DFT results

* Ba6Mg19In4 (space group F-43m, cubic): r2SCAN meta-GGA bulk modulus K 29 GPa
* Ca3MgTi2O8 (space group P21/c): r2SCAN meta-GGA bulk modulus K 96 GPa
* Pb2HfO6 (space group P42/mnm, tetragonal): r2SCAN+rVV10 bulk modulus K 176 GPa
* InGa2Al3As6 (space group C222, orthorhombic): r2SCAN meta-GGA bulk modulus K 71 GPa
* Hf8Zr8C12F9 (space group P-3m1): r2SCAN meta-GGA bulk modulus K 144 GPa
* NaPt8 (space group C2/m, monoclinic): r2SCAN meta-GGA bulk modulus K 227 GPa
* Sc3Ni7B2 (space group Cmmm, orthorhombic): r2SCAN meta-GGA bulk modulus K 172 GPa
* Li7ZnP (space group P3m1, trigonal): r2SCAN meta-GGA bulk modulus K 31 GPa
* Tl2SnAs2O6 (space group P-3m1, trigonal): r2SCAN+rVV10 bulk modulus K 52 GPa
* AgCu2PS4 (space group Pmn21, orthorhombic): r2SCAN meta-GGA bulk modulus K 77 GPa
* HfNb4C3NH (space group Cm, monoclinic): r2SCAN meta-GGA bulk modulus K 262 GPa
* ScZr5Cu2Ga2Si7S2 (space group Pmmn, orthorhombic): DFT-LDA bulk modulus K 131 GPa
* MoSi2O7 (space group Ima2): r2SCAN+U bulk modulus K 18 GPa
* Sr2TiSnN4 (space group I-4): r2SCAN meta-GGA bulk modulus K 96 GPa
* PrFeGe2O7 (space group P21/c, monoclinic): r2SCAN+U bulk modulus K 140 GPa
* NaMn4Ge2 (space group P4/nmm, tetragonal): r2SCAN meta-GGA bulk modulus K 42 GPa